Simulation summary

[PBEsol on HSE06 geometries] o-HfO2 in Pca21, No. 29, Ta–Sc complex (Ta(Hf)–Sc(Hf)), charge +1, spin 1/2, about C1 symmetry, nucleus: Hf with 7 O at 2.01 to 2.24 Å, 2.24 Å from the atom with the most spin (remark: the electron may be partly the host's own; the isotropic part lacks core polarization): A_iso(¹⁷⁷Hf) = -11.7 MHz, axial part (A∥ − A_iso)/2 of the ¹⁷⁷Hf hyperfine tensor = -0.35 MHz